Relaxed structures from a DFT study of N in place of O at the 180° domain wall on (010) in polar orthorhombic (Pca21) ZrO2

They can include metastable forms and reference structures, such as a clean host or a free molecule. Learned potentials proposed many of the starting structures, and made any amorphous part.

The defect with the wall at one place (NO175Zr88, charge -1), relaxed in r2SCAN+rVV10:
264
Lattice="5.0826 5.2714 0 -5.0826 5.2714 0 0.0003 -0.0006 55.8337" pbc="T T T"
O -1.317 1.565 0.073
O -3.858 6.341 0.073
O 1.224 6.341 0.073
O -1.317 6.836 0.073
Zr -0.004 2.657 1.245
Zr -2.545 5.25 1.245
Zr 2.537 5.25 1.245
Zr -0.004 7.929 1.245
O 1.231 1.639 2.547
O -1.279 3.667 2.541
O -3.82 4.24 2.541
O 1.262 4.24 2.541
O -1.311 6.269 2.546
O 3.772 6.269 2.546
O 1.231 6.91 2.546
O -1.279 8.938 2.541
Zr 2.509 2.65 3.803
Zr -0.032 5.258 3.803
Zr 5.051 5.258 3.803
Zr 2.509 7.921 3.803
O -1.268 1.568 5.009
O -3.809 6.34 5.009
O 1.273 6.34 5.009
O -1.268 6.84 5.009
O 1.367 3.742 5.155
O -1.174 4.167 5.156
O 3.908 4.167 5.156
O 1.367 9.014 5.155
Zr 0.065 2.529 6.287
Zr -2.476 5.38 6.287
Zr 2.606 5.38 6.287
Zr 0.065 7.8 6.287
O 1.796 1.885 7.33
O -0.746 6.024 7.33
O 4.337 6.024 7.33
O 1.796 7.157 7.33
O -0.79 3.4 7.913
O -3.331 4.509 7.913
O 1.751 4.509 7.913
O -0.79 8.672 7.913
Zr -2.533 2.78 8.971
Zr 2.549 2.78 8.971
Zr 0.008 5.129 8.971
Zr 0.008 10.401 8.971
O -1.244 1.442 9.987
O -3.785 6.468 9.988
O 1.297 6.468 9.987
O -1.244 6.713 9.987
O 1.297 3.838 10.334
O -1.244 4.071 10.334
O 3.838 4.071 10.334
O 1.297 9.11 10.334
Zr 0.019 2.484 11.349
Zr -2.522 5.426 11.349
Zr 2.56 5.426 11.349
Zr 0.019 7.755 11.349
O 1.833 1.926 12.356
O -0.708 5.983 12.356
O 4.375 5.983 12.356
O 1.833 7.197 12.356
O -0.711 3.349 13.033
O -3.252 4.56 13.033
O 1.83 4.56 13.033
O -0.711 8.62 13.033
Zr -2.525 2.79 14.048
Zr 2.558 2.79 14.048
Zr 0.016 5.12 14.049
Zr 0.016 10.391 14.048
O -1.244 1.436 15.055
O -3.785 6.474 15.055
O 1.297 6.474 15.055
O -1.244 6.707 15.055
O 1.291 3.833 15.402
O -1.25 4.077 15.402
O 3.833 4.077 15.402
O 1.291 9.104 15.402
Zr 0.005 2.494 16.427
Zr -2.537 5.416 16.427
Zr 2.546 5.416 16.427
Zr 0.005 7.766 16.427
O 1.751 1.876 17.476
O -0.791 6.034 17.476
O 4.292 6.034 17.476
O 1.751 7.147 17.476
O -0.755 3.389 18.06
O -3.297 4.521 18.06
O 1.786 4.521 18.06
O -0.756 8.66 18.06
Zr -2.485 2.745 19.111
Zr 2.597 2.745 19.111
Zr 0.056 5.165 19.111
Zr 0.056 10.437 19.111
O -1.177 1.534 20.233
O -3.718 6.377 20.232
O 1.365 6.377 20.232
O -1.177 6.805 20.233
O 1.258 3.704 20.381
O -1.284 4.206 20.381
O 3.799 4.206 20.381
O 1.258 8.975 20.381
Zr -0.046 2.627 21.598
Zr -2.587 5.284 21.597
Zr 2.496 5.284 21.597
Zr -0.046 7.899 21.597
O -1.339 3.635 22.839
O -3.88 4.278 22.839
O 1.202 4.277 22.839
O -1.288 6.304 22.85
O 3.794 6.305 22.85
O 1.253 6.879 22.85
O -1.339 8.906 22.839
O 1.253 1.607 22.85
Zr -0.017 0.028 24.155
Zr -0.017 5.299 24.155
Zr -2.559 7.886 24.155
Zr 2.524 7.886 24.155
O 1.208 3.709 25.317
O -1.334 4.204 25.317
O 3.749 4.204 25.316
O 1.208 8.981 25.317
O -1.371 1.528 25.458
O -3.912 6.386 25.458
O 1.171 6.386 25.458
O -1.37 6.8 25.458
Zr -0.099 2.748 26.635
Zr -2.641 5.166 26.635
Zr 2.443 5.166 26.635
Zr -0.099 8.02 26.635
O -1.832 3.389 27.64
O 3.25 3.389 27.64
O 0.709 4.525 27.64
O 0.709 9.796 27.641
O 0.792 1.864 28.217
O 3.334 6.05 28.217
O -1.748 6.051 28.215
O 0.793 7.135 28.216
Zr -0.018 0.147 29.317
Zr -0.018 5.421 29.315
Zr -2.559 7.767 29.316
Zr 2.523 7.766 29.316
O 1.221 3.834 30.294
O -1.32 4.083 30.293
O 3.762 4.082 30.294
O 1.221 9.102 30.294
O -1.293 1.433 30.645
O -3.833 6.481 30.643
O 1.249 6.48 30.645
O -1.291 6.706 30.642
Zr -0.03 2.798 31.691
Zr -2.568 5.119 31.692
Zr 2.512 5.119 31.694
Zr -0.027 8.064 31.697
O -1.858 3.338 32.656
O -4.396 4.577 32.653
O 0.685 4.577 32.66
O -1.855 8.613 32.657
O 0.714 1.929 33.344
O -1.816 5.994 33.34
O 3.257 5.988 33.353
O 0.72 7.2 33.355
Zr -0.003 0.158 34.387
Zr -0.001 5.429 34.401
Zr -2.543 7.75 34.391
Zr 2.55 7.755 34.402
O 1.265 3.862 35.349
O 3.802 4.045 35.34
O -1.308 4.075 35.333
O 1.249 9.122 35.339
O -1.268 1.401 35.741
O -3.804 6.48 35.694
O 1.276 6.502 35.736
O -1.27 6.688 35.732
Zr -2.553 5.119 36.749
Zr 2.547 5.102 36.74
Zr 0.014 2.78 36.792
Zr 0.011 8.068 36.75
O -1.874 3.324 37.697
O -4.379 4.55 37.705
O 0.702 4.613 37.704
O -1.817 8.608 37.712
O -1.775 5.949 38.435
N 0.717 1.928 38.459
O 3.205 5.942 38.469
O 0.721 7.222 38.457
Zr 0.036 0.209 39.418
Zr 0.045 5.442 39.44
Zr -2.562 7.715 39.399
Zr 2.585 7.742 39.434
O 1.303 3.889 40.439
O -1.234 4.029 40.419
O 3.837 4.036 40.45
O 1.311 9.147 40.42
O -1.257 1.401 40.839
O 1.296 6.517 40.826
O -1.25 6.653 40.824
O -3.789 6.502 40.889
Zr 0.037 2.796 41.775
Zr -2.505 5.1 41.778
Zr 2.577 5.101 41.77
Zr 0.017 8.078 41.755
O -1.813 3.33 42.8
O -4.355 4.561 42.807
O 0.721 4.568 42.802
O -1.819 8.603 42.811
O 0.689 1.949 43.533
O -1.848 5.957 43.526
O 3.24 5.957 43.524
O 0.695 7.213 43.513
Zr 0.004 0.16 44.476
Zr 0.003 5.436 44.474
Zr -2.54 7.742 44.482
Zr 2.541 7.739 44.472
O 1.278 3.858 45.501
O -1.264 4.046 45.498
O 3.819 4.047 45.502
O 1.278 9.126 45.501
O -1.288 1.417 45.885
O -3.828 6.485 45.888
O 1.255 6.487 45.881
O -1.286 6.688 45.886
Zr 0.002 2.793 46.836
Zr -2.537 5.109 46.838
Zr 2.544 5.112 46.838
Zr 0.004 8.065 46.839
O -1.823 3.345 47.876
O -4.364 4.558 47.877
O 0.717 4.56 47.875
O -1.823 8.617 47.876
O 0.689 1.935 48.569
O -1.852 5.969 48.569
O 3.231 5.969 48.57
O 0.691 7.205 48.568
Zr -0.023 0.155 49.54
Zr -0.023 5.426 49.539
Zr -2.565 7.749 49.539
Zr 2.518 7.749 49.54
O 1.251 3.84 50.58
O -1.29 4.064 50.58
O 3.792 4.064 50.58
O 1.251 9.111 50.58
O -1.312 1.44 50.931
O -3.853 6.464 50.931
O 1.23 6.464 50.931
O -1.312 6.711 50.931
Zr -0.012 2.779 51.916
Zr -2.554 5.125 51.916
Zr 2.529 5.125 51.916
Zr -0.013 8.051 51.916
O -1.747 3.407 53.006
O -4.288 4.498 53.006
O 0.794 4.498 53.006
O -1.747 8.678 53.006
O 0.719 1.885 53.585
O -1.822 6.02 53.585
O 3.261 6.02 53.585
O 0.719 7.156 53.585
Zr -0.089 0.108 54.598
Zr -0.089 5.379 54.598
Zr -2.63 7.797 54.598
Zr 2.452 7.797 54.598
O 1.174 3.745 55.765
O -1.367 4.16 55.765
O 3.716 4.16 55.765
O 1.174 9.016 55.765

The defect with the wall at one place (NO175Zr88, charge -1), relaxed in r2SCAN+rVV10:
264
Lattice="5.0826 5.2714 0 -5.0826 5.2714 0 0.0003 -0.0006 55.8337" pbc="T T T"
O -1.3 1.569 0.06
O -3.841 6.337 0.06
O 1.241 6.337 0.06
O -1.3 6.84 0.06
Zr 0.002 2.644 1.281
Zr -2.54 5.26 1.28
Zr 2.543 5.26 1.281
Zr 0.002 7.916 1.28
O 1.299 1.638 2.518
O -1.3 3.664 2.529
O -3.841 4.24 2.53
O 1.241 4.24 2.53
O -1.242 6.266 2.517
O 3.841 6.266 2.517
O 1.3 6.91 2.518
O -1.3 8.936 2.529
Zr 2.513 2.66 3.838
Zr -0.028 5.244 3.838
Zr 5.054 5.244 3.838
Zr 2.513 7.931 3.838
O -1.252 1.563 4.996
O -3.793 6.34 4.996
O 1.29 6.34 4.996
O -1.252 6.835 4.996
O 1.32 3.745 5.137
O -1.222 4.159 5.137
O 3.861 4.158 5.136
O 1.319 9.016 5.137
Zr 0.052 2.525 6.319
Zr -2.491 5.378 6.319
Zr 2.592 5.377 6.319
Zr 0.051 7.797 6.318
O 1.783 1.882 7.321
O -0.759 6.02 7.32
O 4.323 6.02 7.321
O 1.781 7.152 7.321
O -0.85 3.411 7.893
O -3.392 4.491 7.893
O 1.692 4.492 7.895
O -0.85 8.682 7.894
Zr -2.577 2.779 8.998
Zr 2.507 2.778 9.001
Zr -0.035 5.124 8.998
Zr -0.037 10.393 8.999
O -1.275 1.439 9.97
O -3.816 6.461 9.969
O 1.267 6.463 9.975
O -1.272 6.711 9.972
O 1.237 3.842 10.325
O -1.304 4.061 10.323
O 3.778 4.06 10.328
O 1.237 9.11 10.325
Zr -0.024 2.474 11.369
Zr -2.568 5.425 11.376
Zr 2.515 5.429 11.377
Zr -0.022 7.743 11.379
O 1.815 1.942 12.319
O -0.735 5.961 12.329
O 4.353 5.961 12.327
O 1.81 7.207 12.34
O -0.769 3.338 13.026
O -3.315 4.552 13.031
O 1.774 4.559 13.036
O -0.775 8.607 13.038
Zr -2.591 2.804 14.094
Zr 2.47 2.793 14.074
Zr -0.07 5.102 14.078
Zr -0.069 10.371 14.071
O -1.324 1.383 15.024
O -3.867 6.498 14.96
O 1.214 6.512 15.023
O -1.316 6.675 15.01
O 1.205 3.886 15.406
O -1.33 4.037 15.395
O 3.742 4.029 15.427
O 1.197 9.144 15.426
Zr 2.463 5.441 16.41
Zr -2.61 5.48 16.432
Zr -0.077 7.742 16.417
Zr -0.012 2.442 16.452
N 1.792 1.928 17.389
O -0.698 5.942 17.379
O 4.283 5.948 17.412
O 1.785 7.221 17.391
O -0.761 3.336 18.137
O -3.282 4.55 18.143
O 1.801 4.612 18.143
O -0.705 8.596 18.15
Zr -2.59 2.796 19.099
Zr 2.489 2.78 19.059
Zr -0.043 5.101 19.11
Zr -0.026 10.389 19.102
O -1.308 1.414 20.113
O 1.228 6.503 20.111
O -1.311 6.671 20.105
O -3.858 6.481 20.151
O 1.237 3.863 20.501
O -1.3 4.043 20.509
O 3.809 4.072 20.516
O 1.252 9.124 20.509
Zr 2.504 5.43 21.448
Zr -0.046 7.752 21.448
Zr -0.036 2.476 21.459
Zr -2.577 5.431 21.463
O 1.801 1.937 22.495
O -0.742 5.98 22.485
O 4.331 5.985 22.498
O 1.794 7.207 22.484
O -0.723 3.335 23.198
O -3.265 4.582 23.201
O 1.819 4.582 23.194
O -0.721 8.604 23.198
Zr -2.566 2.798 24.155
Zr 2.519 2.803 24.161
Zr -0.022 5.113 24.158
Zr -0.025 10.384 24.16
O -1.298 1.42 25.185
O -3.839 6.495 25.184
O 1.244 6.495 25.182
O -1.297 6.69 25.182
O 1.265 3.856 25.563
O -1.276 4.06 25.562
O 3.807 4.061 25.565
O 1.266 9.124 25.564
Zr -0.025 2.482 26.522
Zr -2.566 5.432 26.521
Zr 2.517 5.435 26.523
Zr -0.024 7.752 26.522
O 1.8 1.929 27.557
O -0.741 5.986 27.557
O 4.341 5.987 27.558
O 1.799 7.199 27.558
O -0.717 3.34 28.249
O -3.258 4.575 28.249
O 1.824 4.574 28.249
O -0.717 8.611 28.249
Zr -2.545 2.796 29.224
Zr 2.538 2.795 29.223
Zr -0.004 5.119 29.224
Zr -0.004 10.39 29.224
O -1.277 1.434 30.261
O -3.819 6.48 30.261
O 1.264 6.48 30.261
O -1.278 6.705 30.261
O 1.283 3.833 30.611
O -1.258 4.081 30.612
O 3.824 4.081 30.611
O 1.283 9.105 30.612
Zr -0.016 2.495 31.601
Zr -2.557 5.419 31.601
Zr 2.525 5.419 31.601
Zr -0.016 7.766 31.601
O 1.718 1.867 32.688
O -0.824 6.046 32.688
O 4.259 6.046 32.687
O 1.718 7.139 32.688
O -0.753 3.389 33.265
O -3.295 4.524 33.266
O 1.788 4.524 33.266
O -0.754 8.66 33.265
Zr -2.485 2.748 34.282
Zr 2.597 2.747 34.283
Zr 0.056 5.166 34.283
Zr 0.056 10.437 34.283
O -1.207 1.528 35.446
O -3.747 6.384 35.446
O 1.335 6.384 35.447
O -1.206 6.8 35.445
O 1.281 3.708 35.588
O -1.26 4.204 35.588
O 3.823 4.204 35.588
O 1.281 8.98 35.588
Zr -0.033 2.618 36.764
Zr -2.574 5.294 36.764
Zr 2.509 5.294 36.764
Zr -0.032 7.889 36.764
O 1.242 1.606 38.056
O -1.275 3.635 38.059
O -3.816 4.276 38.06
O 1.267 4.276 38.06
O -1.299 6.305 38.056
O 3.784 6.305 38.056
O 1.242 6.877 38.057
O -1.274 8.907 38.06
Zr -0.008 0.015 39.321
Zr -0.008 5.287 39.321
Zr -2.549 7.895 39.32
Zr 2.534 7.895 39.321
O 1.226 3.705 40.523
O -1.316 4.204 40.523
O 3.767 4.204 40.523
O 1.225 8.976 40.523
O -1.406 1.53 40.67
O -3.948 6.379 40.671
O 1.135 6.379 40.671
O -1.406 6.802 40.67
Zr -0.106 2.745 41.805
Zr -2.647 5.164 41.805
Zr 2.435 5.164 41.805
Zr -0.106 8.016 41.805
O -1.839 3.387 42.844
O 3.243 3.387 42.844
O 0.702 4.521 42.844
O 0.703 9.793 42.844
O 0.748 1.872 43.427
O -1.792 6.036 43.427
O 3.29 6.036 43.427
O 0.748 7.144 43.427
Zr -0.05 0.144 44.488
Zr -0.049 5.415 44.488
Zr -2.591 7.764 44.488
Zr 2.492 7.764 44.488
O 1.2 3.831 45.501
O -1.341 4.077 45.501
O 3.742 4.076 45.501
O 1.2 9.103 45.501
O -1.338 1.434 45.848
O -3.88 6.474 45.848
O 1.203 6.474 45.848
O -1.338 6.706 45.848
Zr -0.062 2.789 46.866
Zr -2.603 5.118 46.866
Zr 2.48 5.118 46.866
Zr -0.062 8.061 46.866
O -1.877 3.346 47.87
O 3.206 3.346 47.87
O 0.664 4.561 47.87
O 0.664 9.833 47.87
O 0.668 1.923 48.547
O -1.873 5.984 48.547
O 3.21 5.984 48.547
O 0.668 7.194 48.547
Zr -0.06 0.152 49.565
Zr -0.06 5.424 49.565
Zr -2.601 7.755 49.565
Zr 2.481 7.754 49.565
O 1.198 3.836 50.569
O -1.343 4.07 50.569
O 3.74 4.07 50.569
O 1.199 9.107 50.569
O -1.334 1.439 50.916
O -3.876 6.467 50.916
O 1.207 6.467 50.915
O -1.334 6.711 50.915
Zr -0.049 2.778 51.944
Zr -2.59 5.128 51.944
Zr 2.492 5.128 51.944
Zr -0.049 8.05 51.944
O -1.796 3.396 52.989
O -4.337 4.51 52.989
O 0.745 4.51 52.989
O -1.796 8.667 52.989
O 0.712 1.883 53.574
O -1.829 6.023 53.573
O 3.253 6.023 53.573
O 0.712 7.154 53.573
Zr -0.1 0.106 54.628
Zr -0.1 5.378 54.628
Zr -2.641 7.799 54.627
Zr 2.442 7.799 54.628
O 1.129 3.737 55.745
O -1.413 4.167 55.745
O 3.67 4.168 55.745
O 1.129 9.008 55.745

The defect with the wall at one place (NO175Zr88, charge -1), relaxed in r2SCAN+rVV10:
264
Lattice="5.0826 5.2714 0 -5.0826 5.2714 0 0.0003 -0.0006 55.8337" pbc="T T T"
O -1.304 1.57 0.066
O -3.845 6.342 0.067
O 1.237 6.342 0.067
O -1.304 6.841 0.066
Zr 0.006 2.652 1.266
Zr -2.534 5.261 1.266
Zr 2.549 5.261 1.266
Zr 0.006 7.924 1.266
O 1.282 1.643 2.53
O -1.28 3.673 2.533
O -3.822 4.243 2.533
O 1.261 4.243 2.533
O -1.259 6.274 2.529
O 3.823 6.274 2.529
O 1.282 6.914 2.53
O -1.28 8.945 2.533
Zr -2.555 2.661 3.822
Zr 2.527 2.661 3.822
Zr -0.012 5.259 3.822
Zr 5.07 5.259 3.822
O -1.239 1.574 5
O -3.781 6.349 5.001
O 1.302 6.348 5.001
O -1.239 6.845 5
O 1.36 3.753 5.143
O -1.181 4.169 5.144
O 3.901 4.169 5.144
O 1.36 9.025 5.143
Zr 0.08 2.535 6.303
Zr -2.461 5.389 6.303
Zr 2.622 5.389 6.303
Zr 0.08 7.806 6.303
O -0.728 0.759 7.323
O 1.814 1.895 7.322
O -0.727 6.03 7.323
O 1.814 7.167 7.322
O -0.793 3.416 7.901
O -3.334 4.51 7.901
O 1.748 4.51 7.901
O -0.793 8.688 7.901
Zr -2.526 2.788 8.985
Zr 2.556 2.788 8.985
Zr 0.015 5.138 8.985
Zr 0.015 10.409 8.985
O -1.227 1.453 9.978
O -3.768 6.474 9.978
O 1.315 6.474 9.978
O -1.227 6.724 9.978
O 1.297 3.849 10.325
O -1.244 4.078 10.325
O 3.838 4.078 10.325
O 1.297 9.12 10.325
Zr 0.029 2.492 11.363
Zr -2.512 5.436 11.363
Zr 2.571 5.436 11.363
Zr 0.029 7.763 11.363
O 1.849 1.94 12.346
O -0.693 5.988 12.346
O 4.39 5.989 12.346
O 1.848 7.211 12.347
O -0.71 3.362 13.025
O -3.251 4.566 13.024
O 1.831 4.566 13.025
O -0.71 8.634 13.024
Zr -2.52 2.799 14.062
Zr 2.562 2.799 14.062
Zr 0.021 5.13 14.063
Zr 0.021 10.401 14.062
O -1.23 1.446 15.044
O -3.771 6.483 15.042
O 1.312 6.483 15.044
O -1.229 6.718 15.042
O 1.289 3.848 15.395
O -1.252 4.082 15.395
O 3.83 4.082 15.395
O 1.289 9.118 15.394
Zr 0.015 2.502 16.44
Zr -2.528 5.429 16.44
Zr 2.555 5.428 16.44
Zr 0.013 7.773 16.439
O 1.784 1.904 17.451
O -0.761 6.029 17.454
O 4.321 6.03 17.455
O 1.778 7.17 17.458
O -0.751 3.396 18.058
O -3.294 4.532 18.055
O 1.79 4.536 18.06
O -0.753 8.667 18.057
Zr -2.491 2.762 19.125
Zr 2.592 2.763 19.129
Zr 0.051 5.172 19.127
Zr 0.046 10.437 19.126
O -1.161 1.539 20.201
O -3.699 6.391 20.186
O 1.38 6.392 20.21
O -1.158 6.812 20.198
O 1.252 3.732 20.394
O -1.29 4.202 20.386
O 3.79 4.204 20.39
O 1.252 9.001 20.387
Zr -0.041 2.615 21.597
Zr -2.582 5.317 21.598
Zr 2.498 5.311 21.616
Zr -0.027 7.879 21.609
O 1.347 1.64 22.753
O -1.198 6.285 22.773
O 3.88 6.293 22.792
O 1.347 6.914 22.793
O -1.262 3.639 22.884
O -3.804 4.281 22.884
O 1.279 4.284 22.903
O -1.263 8.912 22.883
Zr -2.557 2.669 24.184
Zr 2.496 2.66 24.156
Zr -0.064 5.248 24.176
Zr 5.039 5.239 24.151
O -3.806 6.304 25.314
O -1.275 6.877 25.347
O -1.289 1.577 25.4
O 1.186 3.664 25.393
O 3.721 4.235 25.369
O -1.392 4.257 25.356
O 1.247 6.307 25.391
O 1.173 8.934 25.387
Zr -0.01 2.592 26.724
Zr 2.482 5.242 26.678
Zr -2.657 5.267 26.723
Zr -0.054 7.873 26.686
O -1.377 3.636 27.89
O -3.917 4.138 27.906
O 1.166 4.22 27.899
O -1.272 6.281 27.922
O -1.387 8.903 27.864
N 1.218 1.493 27.96
O 3.696 6.275 28.001
O 1.211 6.823 27.969
Zr 0.039 0.059 29.182
Zr -0.009 5.295 29.215
Zr -2.595 7.832 29.16
Zr 2.526 7.85 29.197
O 1.253 3.725 30.395
O -1.289 4.167 30.398
O 3.814 4.189 30.412
O 1.263 8.999 30.405
O -1.399 6.759 30.549
O -1.406 1.521 30.584
O -3.957 6.392 30.641
O 1.143 6.392 30.567
Zr -0.102 8.025 31.647
Zr -0.077 2.746 31.67
Zr -2.622 5.141 31.673
Zr 2.473 5.146 31.652
O -1.826 3.374 32.73
O 3.244 3.366 32.721
O 0.712 4.526 32.72
O 0.714 9.788 32.737
O -1.82 6.012 33.338
O 3.265 6.007 33.334
O 0.717 7.161 33.328
O 0.715 1.895 33.356
Zr -0.046 5.415 34.345
Zr 2.487 7.753 34.347
Zr -0.047 0.144 34.353
Zr -2.59 7.756 34.357
O 1.218 3.837 35.39
O -1.323 4.064 35.388
O 3.758 4.062 35.389
O 1.218 9.105 35.394
O -1.348 1.426 35.747
O 1.195 6.471 35.743
O -1.345 6.697 35.748
O -3.885 6.472 35.754
Zr -0.058 2.787 36.723
Zr -2.595 5.111 36.725
Zr 2.484 5.114 36.725
Zr -0.057 8.057 36.726
O -1.881 3.339 37.753
O 3.201 3.339 37.752
O 0.659 4.561 37.752
O 0.66 9.831 37.754
O 0.649 1.933 38.45
O -1.89 5.968 38.449
O 3.192 5.967 38.45
O 0.652 7.203 38.448
Zr -0.055 0.158 39.427
Zr -0.055 5.429 39.427
Zr -2.598 7.743 39.427
Zr 2.486 7.743 39.428
O 1.215 3.853 40.44
O -1.326 4.048 40.44
O 3.756 4.048 40.439
O 1.215 9.123 40.44
O -1.34 1.416 40.821
O -3.881 6.485 40.821
O 1.201 6.485 40.82
O -1.34 6.687 40.82
Zr -0.054 2.793 41.79
Zr -2.595 5.109 41.79
Zr 2.488 5.109 41.79
Zr -0.054 8.064 41.789
O -1.889 3.336 42.806
O 3.194 3.336 42.806
O 0.652 4.566 42.806
O 0.652 9.838 42.806
O 0.644 1.937 43.512
O -1.897 5.965 43.512
O 3.185 5.965 43.512
O 0.644 7.208 43.512
Zr -0.056 0.16 44.493
Zr -0.056 5.431 44.493
Zr -2.597 7.743 44.493
Zr 2.486 7.743 44.493
O 1.214 3.853 45.497
O -1.327 4.05 45.497
O 3.755 4.05 45.497
O 1.214 9.125 45.497
O -1.336 1.417 45.877
O -3.877 6.486 45.877
O 1.205 6.486 45.877
O -1.336 6.689 45.877
Zr -0.051 2.793 46.855
Zr -2.592 5.111 46.856
Zr 2.49 5.111 46.856
Zr -0.051 8.064 46.855
O -1.877 3.341 47.87
O 3.205 3.341 47.87
O 0.664 4.563 47.87
O 0.664 9.834 47.87
O 0.654 1.933 48.563
O -1.887 5.972 48.563
O 3.196 5.972 48.563
O 0.654 7.204 48.563
Zr -0.057 0.155 49.557
Zr -0.057 5.427 49.557
Zr -2.599 7.75 49.557
Zr 2.484 7.75 49.557
O 1.211 3.841 50.573
O -1.33 4.065 50.573
O 3.752 4.065 50.573
O 1.211 9.112 50.573
O -1.334 1.438 50.924
O -3.876 6.468 50.924
O 1.207 6.468 50.924
O -1.334 6.71 50.924
Zr -0.041 2.779 51.933
Zr -2.582 5.127 51.933
Zr 2.5 5.127 51.933
Zr -0.041 8.051 51.933
O -1.784 3.399 52.994
O -4.326 4.508 52.994
O 0.757 4.508 52.994
O -1.784 8.67 52.994
O 0.711 1.887 53.58
O -1.831 6.02 53.58
O 3.252 6.02 53.58
O 0.711 7.159 53.58
Zr -0.094 0.11 54.617
Zr -0.094 5.382 54.617
Zr -2.637 7.798 54.617
Zr 2.446 7.798 54.617
O 1.15 3.744 55.752
O -1.391 4.165 55.753
O 3.692 4.165 55.753
O 1.15 9.016 55.752
